| formula | symmetry | method | volume [Å³/atom] |
|---|---|---|---|
| Ba$_2$HfOS$_3$ | Immm | PBEsol+U | 23.5 |